Computed values

With VASP (PBEsol), we obtain for Al-doped 4H-SiC (10^20.5 cm⁻³) grown at 2200 °C with an anion share of 1 a log10 of the holes per cm³ of 20.50, a log10 of the compensating charge per cm³ of 17.08 and a supersaturation of -0.202 eV. With VASP (PBEsol), we obtain for ZnTe grown in a hydrogen ambient (10^0 bar, 600 °C, anion share 0.1) with As at a doping level of 10^18.5 cm⁻³ and given a post-growth anneal at 375 °C a log10 of the holes per cm³ of 18.36 and a supersaturation of -0.606 eV. With VASP (PBEsol with hybrid band edges), we obtain for germanium (dopant: gallium, concentration: 10^20.4 atoms/cm³, growth temperature: 600 °C) a log10 of the holes per cm³ of 20.40 and an acceptor level of 0.00817 eV. Calculations on WS<sub>2</sub> with 10^20.7 niobium dopant atoms per cubic centimetre, synthesized at 1050 °C with the anion share set to 0.8 with VASP (PBEsol with hybrid band edges) yield a log10 of the holes per cm³ of 20.70 and a supersaturation of 0.167 eV. Calculations on SnSe with 10^19.9 sodium dopant atoms per cubic centimetre, synthesized at 700 °C with the anion share set to 1 with VASP (PBEsol with hybrid band edges) yield a log10 of the holes per cm³ of 19.98, a log10 of the compensating charge per cm³ of 16.3, a log10 of the solubility per cm³ of 20.44 and a supersaturation of -0.236 eV. Calculations on WSe<sub>2</sub> with 10^20.7 tantalum dopant atoms per cubic centimetre, synthesized at 1100 °C with the anion share set to 0.7 with VASP (PBEsol with hybrid band edges) yield a log10 of the holes per cm³ of 20.70, an acceptor level of 0.158 eV and a supersaturation of -0.0703 eV. With our DFT code (r2SCAN), we obtain for SnS, doped with 10^19.82 cm⁻³ Na, grown at 295 °C with anion share 1 and 10^−2.5 bar of hydrogen, annealed at 275 °C (remark: hydrogen from H2 or its compound with the anion, whichever gives it the lower chemical potential) a log10 of the holes per cm³ of 19.83, an acceptor level of 0.00141 eV, a log10 of the solubility per cm³ of 20.08 and a supersaturation of -0.0793 eV. With HSE (25% exact exchange in Si, 33% in Ge) defect energies with mass action, we obtain for silicon doped with 10^19.7 gallium atoms/cm³ and 10^19.3 phosphorus atoms/cm³ at a growth temperature of 1200 °C a log10 of the holes per cm³ of 19.48, a log10 of the solubility per cm³ of 20.12 and a supersaturation of -0.235 eV. Calculations on silicon (dopant: gallium, concentration: 10^19.83 atoms/cm³, growth temperature: 900 °C) with VASP (PBEsol) yield a log10 of the holes per cm³ of 19.83, an acceptor level of 0.0362 eV, a log10 of the solubility per cm³ of 19.88 and a supersaturation of -0.0148 eV.